Simulation summary

Crystal & Symmetry & Method & Remark & Polycrystalline shear wave velocity [km s⁻¹] & Debye temperature from elastic constants [K] \\
\hline
Sn₂Rh₃IrTi₂ & C222, orthorhombic & PET-MAD-S 1.6 (machine-learned potential) & - & 2.579 & 343.9 \\
Mg2SnPb3As4 & Pm & MACE-MPA-0 (machine-learned potential) & - & 1.478 & 164.7 \\
GaInRbCsO₄ & I-4, tetragonal & DFT-PBEsol & - & 1.912 & 242.5 \\
Cd2As3P & C2 & PET-MAD-S 1.6 (machine-learned potential) & - & 2.020 & 229.7 \\
Pb2Sn4Te3Se3 & C2/m & DFT-PBEsol & doubtful: it relaxed to a cell whose proportions differ from the given one's by over 8% & 1.986 & 213.1 \\
GaAl₃As₂BiSb & Cm, monoclinic & PET-OMAD-S (machine-learned potential) & - & 2.349 & 261.9 \\
K4Na2Li2Te3Se & Fmm2 & DFT-PBEsol & - & 1.865 & 197.9 \\
AlLaOTe₂ & Pca2₁, orthorhombic & DFT-r2SCAN & - & 2.233 & 250.6 \\
Ba3CaTe4 & Cmmm & DFT-PBEsol & - & 1.922 & 187.4 \\
Cs2TeBr4I2 & I4/mmm & HISS & - & 1.062 & 102.0 \\
AlGa₂Fe₃ & P4/mmm, tetragonal & DFT-PBEsol & - & 3.503 & 513.9 \\
Ni₄Pt₃Co & P4/mmm, tetragonal & DFT-PBEsol & - & 2.650 & 382.6 \\